Task: estimate the r²SCAN+rVV10 result for triclinic C18H16O6 [P-1].
Answer: conduction-band effective mass 4.60 m_e

Task: estimate the r2SCAN meta-GGA result for LaScPd2Sn2 [P-3m1].
Answer: shortest Pd–Sn distance 2.68 Å, shortest Sc–Pd distance 2.96 Å and shortest La–Sn distance 3.38 Å

Q: What does r2SCAN meta-GGA give for hexagonal SrNi5 [P6/mmm]?
A: The log-log slope of magnetic moment versus volume is 0.72 and the bulk modulus (K) is 126 GPa.

Task: estimate the r2SCAN meta-GGA result for monoclinic YAgZn11 [C2/m] (remark: metallic, and in good metals electrons carry most of the heat).
Answer: bulk modulus divided by modulus of rigidity 1.82, longitudinal sound velocity v_L 4.67 km s⁻¹, transverse sound velocity 2.63 km s⁻¹, average sound speed v_avg 2.93 km s⁻¹, Debye temperature θ_D 350 K and amorphous limit of the lattice thermal conductivity 0.89 W m⁻¹ K⁻¹

Task: estimate the HSE06 hybrid DFT result for monoclinic AgBi2PuO8 [C2/m].
Answer: calculated E_g 0.46 eV

Q: What does r2SCAN meta-GGA give for monoclinic Cd5(BO3)3Cl [Cm]?
A: The m_n* at 14° to the bc-plane normal is 0.35 m_e, the electron mass parallel to the b-axis is 0.38 m_e and the electron m* at 14° relative to the c axis is 0.41 m_e.

Task: estimate the r2SCAN meta-GGA result for orthorhombic Y6Mg5Al [Cmmm].
Answer: ΔH_f -0.18 eV per atom

Task: estimate the r²SCAN + spin-orbit coupling result for HgGaAlSe4 [I-4].
Answer: energy separation between the VBM and the split-off band 0.37 eV, VB spin splitting 0.00 meV, linear-in-k valence-band spin-splitting parameter 0.14 eV Å and magnitude of the conduction-band spin splitting 0.00 meV

Q: What does r2SCAN meta-GGA give for orthorhombic Sc6Mg2Fe [Amm2]?
A: The magnesium site moment is -0.08 μ_B and the iron site moment is 2.13 μ_B.

Q: What does r2SCAN meta-GGA give for tetragonal LaPd2Si2 [I4/mmm]?
A: The average QTAIM charge of La is 1.60 e, the average QTAIM charge of Pd is -0.75 e and the average QTAIM charge of Si is -0.05 e.

Q: What does HSE06 hybrid DFT give for tetragonal La5PSe4 [I4/mmm]?
A: The calculated E_g is 0.00 eV.

Task: estimate the r2SCAN meta-GGA result for monoclinic Ca2PtSi2 [C2/m].
Answer: N_3d(E_F) of Ca in states/(eV·Ca atom) 0.25, N_5d(E_F) of Pt in states/(eV·Pt atom) 0.24 and N_3p(E_F) of Si in states/(eV·Si atom) 0.37